Computed values

Q: What does SevenNet-0 (machine-learned potential) give for ZnZrPbO5 (P-1, #2)?
A: The bulk modulus is 128 GPa.

Task: estimate the rVV10 result for Sc2SeTe2 (R-3m).
Answer: bulk modulus 34 GPa

Task: estimate the PET-OMat-S (machine-learned potential) result for LaCoIrGe2 (I-4m2, #119).
Answer: bulk modulus 114 GPa

Task: estimate the PET-OMAD-S (machine-learned potential) result for ScTlSe2 (P63/mmc, #194).
Answer: bulk modulus 47 GPa

Task: estimate the PET-OMat-S (machine-learned potential) result for TiTa3Zr2N6 (R32).
Answer: bulk modulus 290 GPa

Q: What does PBEsol give for CdMg2SeTe2 (I-4m2, #119)?
A: The bulk modulus is 41 GPa.

Task: estimate the PBEsol result for MgPb3Sn2Te6 (C2/m, #12).
Answer: bulk modulus 46 GPa

Q: What does PBEsol give for ordered InP0.25As0.25Sb0.5 (P-4m2, #115)?
A: The bulk modulus is 50 GPa.

Task: estimate the PBEsol result for ordered Sn0.4Ge0.6S0.4Te0.6 (Cm, #8).
Answer: bulk modulus 43 GPa

Task: estimate the PBEsol result for Ba4P2IBr (P2/m).
Answer: bulk modulus 29 GPa

Q: What does SevenNet-l3i5+D3(BJ) (machine-learned potential) give for ordered Sr2Zn0.5Cd0.5Bi2 (Cm, #8) (remark: doubtful: it relaxed to a cell whose proportions differ from the given one's by over 8%)?
A: The bulk modulus is 29 GPa.

Task: estimate the HSE06 result for BeO2 (Pa-3, #205).
Answer: bulk modulus 221 GPa

Task: estimate the PBEsol result for Ba2ZnAsP (Ima2, #46).
Answer: bulk modulus 43 GPa

Task: estimate the PET-OMat-S (machine-learned potential) result for ScHfIr2 (I4/mmm).
Answer: bulk modulus 185 GPa

Q: What does SevenNet-l3i5 (machine-learned potential) give for KRb3Br3ClF4 (Amm2)?
A: The bulk modulus is 16 GPa.

Task: estimate the PBEsol result for Sn5Pb3O12 (P1).
Answer: bulk modulus 84 GPa